Calculated properties

* bixbyite scandium sesquioxide, hydrogen at an interstitial site, net spin moment: 1 μB for charge 0, 0 μB for charge -1: HSE06 + one-dimensional multiphonon theory (remark: one charge is never the lowest (negative U); such values missed their lab check badly, and real capture can be far faster) direct multiphonon capture cross-section at 300 K (electron capture at charge 0) 6.1e-23 cm², direct multiphonon capture cross-section at 150 K (electron capture at charge 0) 9.3e-24 cm², direct multiphonon capture cross-section at 450 K (electron capture at charge 0) 4.9e-22 cm², direct multiphonon capture coefficient at 300 K (electron capture at charge 0) 7e-16 cm³/s, activation energy of the capture cross-section near 300 K (electron capture at charge 0) 0.11 eV
* cassiterite (tin(IV) oxide), nitrogen-for-oxygen substitution, net spin moment: 2 μB for charge +3, 1 μB for charge +2: HSE06 + one-dimensional multiphonon theory (remark: it has rearranged away from the named sites; one charge is never the lowest (negative U); from an extrapolated curve; other routes probably dominate; depends on where the coupling is taken; such values missed their lab check badly, and real capture can be far faster) direct multiphonon capture cross-section at 300 K (electron capture at charge +3) 7.7e-15 cm², direct multiphonon capture cross-section at 150 K (electron capture at charge +3) 1e-14 cm², direct multiphonon capture cross-section at 450 K (electron capture at charge +3) 6.4e-15 cm², direct multiphonon capture coefficient at 300 K (electron capture at charge +3) 1.9e-07 cm³/s, activation energy of the capture cross-section near 300 K (electron capture at charge +3) -0.01 eV
* 2H-aluminium nitride, defect pair of a beryllium-for-aluminum substitution and a nitrogen-site vacancy, net spin moment: 0 μB for charge 0, 1 μB for charge -1: DD-r2SCAN + one-dimensional multiphonon theory with HSE06 coupling (remark: from an extrapolated curve; such values missed their lab check badly, and real capture can be far faster) direct multiphonon capture cross-section at 300 K (electron capture at charge 0) 9.4e-16 cm²
* wurtzite gallium mononitride, defect pair of a calcium-for-gallium substitution and a cadmium-for-gallium substitution, net spin moment: 1 μB for charge +1, 0 μB for charge 0: HISS + one-dimensional multiphonon theory with HSE06 coupling (remark: the spin is unsure; may be a broken-symmetry spin state; near or past the s-wave limit, so it only shows fast capture; such values missed their lab check badly, and real capture can be far faster) direct multiphonon capture cross-section at 300 K (hole capture at charge 0) 3.7e-14 cm²
* beta-trisilicon tetranitride, defect pair of a magnesium-for-silicon substitution and a titanium-for-silicon substitution, net spin moment: 1 μB for charge -1, 0 μB for charge -2: HISS + one-dimensional multiphonon theory with HSE06 coupling (remark: from an extrapolated curve; near or past the s-wave limit, so it only shows fast capture; such values missed their lab check badly, and real capture can be far faster) direct multiphonon capture cross-section at 300 K (hole capture at charge -2) 1.7e-14 cm²
* monoclinic hafnium(IV) oxide (space group P21/c, monoclinic), defect pair of a niobium-for-hafnium substitution and a silicon-for-hafnium substitution, net spin moment: 0 μB for charge +1, 1 μB for charge 0: r2SCAN + one-dimensional multiphonon theory with HSE06 coupling (remark: from an extrapolated curve; other routes probably dominate; near or past the s-wave limit, so it only shows fast capture; such values missed their lab check badly, and real capture can be far faster) direct multiphonon capture cross-section at 300 K (electron capture at charge +1) 3.5e-14 cm²
* BN (boron nitride) (space group F-43m, cubic), nickel-for-boron substitution, net spin moment: 2 μB for charge +1, 3 μB for charge 0: HSE06 + one-dimensional multiphonon theory (remark: the carrier changes its orbital on the way; from an extrapolated curve; such values missed their lab check badly, and real capture can be far faster) direct multiphonon capture cross-section at 300 K (hole capture at charge 0) 9.8e-15 cm², direct multiphonon capture cross-section at 150 K (hole capture at charge 0) 1.4e-14 cm², direct multiphonon capture cross-section at 450 K (hole capture at charge 0) 7.6e-15 cm², direct multiphonon capture coefficient at 300 K (hole capture at charge 0) 1.1e-07 cm³/s, activation energy of the capture cross-section near 300 K (hole capture at charge 0) -0.02 eV
* corundum (aluminum(III) oxide), defect pair of a gallium-for-aluminum substitution and an oxygen-site vacancy, net spin moment: 1 μB for charge -1, 0 μB for charge -2: r2SCAN + one-dimensional multiphonon theory with HSE06 coupling (remark: a lower electronic state was found; depends on where the coupling is taken; such values missed their lab check badly, and real capture can be far faster) direct multiphonon capture cross-section at 300 K (electron capture at charge -1) 8.3e-19 cm²
* beta-carborundum, gold-for-silicon substitution, net spin moment: 2 μB for charge +1, 3 μB for charge 0: DD-r2SCAN + one-dimensional multiphonon theory with HSE06 coupling (remark: from an extrapolated curve; such values missed their lab check badly, and real capture can be far faster) direct multiphonon capture cross-section at 300 K (hole capture at charge 0) 1.2e-16 cm²
* monoclinic zirconium(IV) oxide (space group P21/c, monoclinic), gallium-for-zirconium substitution, net spin moment: 3 μB for charge +2, 2 μB for charge +1: HSE06 + one-dimensional multiphonon theory (remark: the same atoms are lower as another defect; the host also self-traps holes; such values missed their lab check badly, and real capture can be far faster) direct multiphonon capture cross-section at 300 K (hole capture at charge +1) 8.3e-20 cm², direct multiphonon capture cross-section at 150 K (hole capture at charge +1) 1.7e-21 cm², direct multiphonon capture cross-section at 450 K (hole capture at charge +1) 5.7e-19 cm², direct multiphonon capture coefficient at 300 K (hole capture at charge +1) 5.3e-13 cm³/s, activation energy of the capture cross-section near 300 K (hole capture at charge +1) 0.14 eV
* c-elemental silicon, defect pair of a substitutional gallium atom and a substitutional sulfur atom, net spin moment: 0 μB for charge +1, 1 μB for charge 0: r2SCAN + one-dimensional multiphonon theory with HSE06 coupling (remark: from an extrapolated curve; other routes probably dominate; such values missed their lab check badly, and real capture can be far faster) direct multiphonon capture cross-section at 300 K (electron capture at charge +1) 1.1e-14 cm²
* Si2N2O (space group Cmc21), Cr on Si's site, net spin 2 μB at charge 0 and 3 μB at charge -1: r2SCAN + one-dimensional multiphonon theory with HSE06 coupling (remark: from an extrapolated curve; other routes probably dominate; such values missed their lab check badly, and real capture can be far faster) direct multiphonon capture cross-section at 300 K (hole capture at charge -1) 2.6e-21 cm²